Simulation summary

| compound | system | theory | remark | result |
|---|---|---|---|---|
| SnSe (100) [Pnma]/NaBiO₃ (0001) stack | - | r²SCAN+rVV10 | - | work of separation 0.38 J/m²; shortest distance across 2.90 Å; interface dipole 0.70 eV |
| rhombohedral GeTe (112̄0)/Na₂HgO₂ (001) stack | - | r²SCAN+rVV10 | - | work of separation 0.28 J/m²; shortest distance across 3.23 Å; interface dipole 0.66 eV |
| substitutional Sb on Ge or Si sites at the Si/Si₀.₇₅Ge₀.₂₅(001) heterointerface | sheet concentration of 1.66×10¹⁴ atoms/cm² | DFT-HSE06 | the alloy is an ordered stand-in | energy relative to the main interface site (in place of Ge, in the interior of Si0.75Ge0.25) 0.00 eV; energy relative to the main interface site (in place of Ge, in the third atomic layer of Si0.75Ge0.25) 0.00 eV; energy relative to the main interface site (in place of Ge, in the second atomic layer of Si0.75Ge0.25) 0.00 eV; energy relative to the main interface site (in place of Si, in the interior of Si) 0.01 eV |
| ZnO (101̄0) contacted by CuAl | - | DFT-r2SCAN | - | interface energy -3.15 J/m² |
| ZrCoBi (100) covered by CaCl₂ (010) | - | r²SCAN+rVV10 with HSE06 band edges | - | valence offset (film less substrate) -3.94 eV; conduction offset (film less substrate) 1.81 eV |
| FePd (001) deposited on SnF₃ (100) | - | r²SCAN+rVV10 with HSE06 band edges | this method failed a lab check: a barrier's change between two metals on one substrate | electron barrier 1.13 eV; hole barrier 2.84 eV |
| CoSi₂(001)/Si(001) interface (sevenfold) with interstitial O | sheet concentration of 1.69×10¹⁴ atoms/cm² | DFT-HSE06 | another sort of site lies lower; the contact is strongly strained; a lone dopant may differ; an idealized interface; the same calculation in r2SCAN failed its lab check | energy relative to the main interface site (as an interstitial, in the interior of Si) 0.36 eV; energy relative to the main interface site (as an interstitial, in the interface) 0.00 eV; energy relative to the main interface site (in place of Co, in the first atomic layer of CoSi2) -0.38 eV; energy relative to the main interface site (as an interstitial, in the interior of CoSi2) 1.51 eV |
| InP (001) contacted by W | - | DFT-r2SCAN | - | interface energy 1.25 J/m² |
| P6/mmm VB2(10-12) on I-42d CuInTe2(110) | - | r²SCAN+rVV10 with HSE06 band edges | this method failed a lab check: a barrier's change between two metals on one substrate | electron barrier 0.21 eV; hole barrier 0.62 eV |
| BiScO₃/YIn₀.₂₅Sc₀.₇₅O₃ interface, (001) orientation, at the in-plane lattice constant of BiScO₃ | - | a dielectric-dependent hybrid with spin–orbit coupling | this method failed a lab check: barrier for electrons | electron barrier from the first layer into the second 2.109 eV |
| WSi₂(110)/Si(001) interface with S substituted for Si | sheet concentration of 1.12×10¹⁴ atoms/cm² | DFT-HSE06 | an idealized interface; the same calculation in r2SCAN failed its lab check | shift of the electron barrier (doped less clean) 0.18 eV |
| Hf (0001)/LaOCl (001) interface | - | r²SCAN+rVV10 with HSE06 band edges | - | electron barrier 0.91 eV |
| hexagonal YSi₂ (112̄0)/ZnAl₂S₄ (111) stack | - | r²SCAN+rVV10 | - | shortest distance across 2.52 Å; interface dipole -0.25 eV |
| P-3m1 SrZn2As2(0001) on Pmn21 Cu2ZnSiS4(010) | - | r²SCAN+rVV10 | - | work of separation 0.57 J/m²; shortest distance across 2.35 Å; interface dipole 0.04 eV |
| P63/mmc Re(0001) on P4/mbm Hf3Si2(110) | - | r²SCAN+rVV10 | - | work of separation 4.79 J/m²; shortest distance across 2.35 Å; contact potential 0.66 eV |
| P4/n SrBr2(110) on R-3m CdCN2(01-12) | - | r²SCAN+rVV10 with HSE06 band edges | - | valence offset (film less substrate) -1.40 eV; conduction offset (film less substrate) 0.51 eV |
| GaSb₀.₉₃₇₅As₀.₀₆₂₅/GaSb₀.₈₇₅P₀.₁₂₅ interface, (001) orientation, at the in-plane lattice constant of GaSb | - | HSE06 with spin–orbit coupling | - | electron barrier from the first layer into the second -0.005 eV; hole barrier from the first layer into the second 0.001 eV; theoretical first layer's gap 0.500 eV; theoretical second layer's gap 0.495 eV |
| YCrO₃ (001) covered by SiGe (110) | - | r²SCAN+rVV10 with HSE06 band edges | - | valence offset (film less substrate) 2.78 eV; conduction offset (film less substrate) -0.65 eV |
| CdZnTe₂ (001) [zincblende (100)]/RuSe₂ (100) stack | - | r²SCAN+rVV10 | - | work of separation 0.97 J/m²; shortest distance across 2.48 Å; interface dipole -0.51 eV |
| ZnO (0001) contacted by CoSn₂ | - | r²SCAN with HSE06 band edges | this method failed its lab check | electron barrier -0.14 eV; hole barrier 2.64 eV |
| ZnCN₂ (110)/hexagonal GaN (101̄0) stack | - | r²SCAN+rVV10 | - | work of separation 1.29 J/m²; shortest distance across 1.99 Å; interface dipole 0.18 eV |
| amorphous Tm0.8Al0.2O1.09N0.27 on GaN | - | DFT-r2SCAN | a learned potential made the glass | insulator density 8.066 g/cm³; insulator's optical permittivity 4.035 |
| P63/mmc Zn(0001) on R-3m CuCrO2(11-20) | - | r²SCAN+rVV10 | - | shortest distance across 2.04 Å; interface dipole 0.16 eV |
| KF (100)/AlGa₃N₄ (010) [wurtzite (11-20)] stack | - | r²SCAN+rVV10 | - | work of separation 1.05 J/m²; shortest distance across 1.82 Å; interface dipole -3.44 eV |
| Te (101̄0)/ferroelectric orthorhombic HfO₂ (110) stack | - | r²SCAN+rVV10 | - | work of separation 0.58 J/m²; shortest distance across 2.07 Å; interface dipole 0.34 eV |
| substitutional N on the C site at the Ti(0001)/4H-SiC(0001) interface | sheet concentration of 3.05×10¹⁴ atoms/cm² | DFT-HSE06 | carriers limit the shift; an idealized interface; the same calculation in r2SCAN failed its lab check on Si and Ge | shift of the electron barrier (doped less clean) -0.46 eV |
| Y₃Ge₅(0001)/Ge(111) interface with Si substituted for Ge | sheet concentration of 1.2×10¹⁴ atoms/cm² | DFT-r2SCAN | the Fermi level reaches a band edge; an idealized interface; this method failed its lab check | electron barrier -0.07 eV; hole barrier 0.43 eV |
| BaTiO3/PbTiO3 on LaAl0.75In0.25O3(001) | - | a dielectric-dependent hybrid with spin–orbit coupling | - | hole barrier from the first layer into the second -0.926 eV; theoretical first layer's gap 3.198 eV; theoretical second layer's gap 2.336 eV |
| VB (001) deposited on AgLaOS (102) | - | r²SCAN+rVV10 with HSE06 band edges | this method failed a lab check: a barrier's change between two metals on one substrate | electron barrier 0.32 eV; hole barrier 2.07 eV |
| Fd-3m La2Sn2O7(100) on P63mc GaN(11-20) | - | r²SCAN+rVV10 with HSE06 band edges | - | valence offset (film less substrate) -1.00 eV; conduction offset (film less substrate) 0.24 eV |
| Ga (010)/LiNbO₃ (112̄0) interface | - | r²SCAN+rVV10 with HSE06 band edges | - | electron barrier 0.62 eV |
| ScB₂ (0001) deposited on hexagonal CdSe (101̄0) | - | r²SCAN+rVV10 with HSE06 band edges | this method failed a lab check: a barrier's change between two metals on one substrate | electron barrier -0.37 eV; hole barrier 1.83 eV |